Calculations on CaMgAl₃ (#119) with r²SCAN yield a reflectance (450 nm) of 65 %, a reflectance (550 nm) of 59 %, a reflectance (633 nm) of 60 % and a reflectance (650 nm) of 59 %.
With r²SCAN, we obtain for V₆FeRh (#65) a reflectance (450 nm) of 55 %, a reflectance (550 nm) of 62 %, a reflectance (633 nm) of 66 % and a reflectance (650 nm) of 67 %.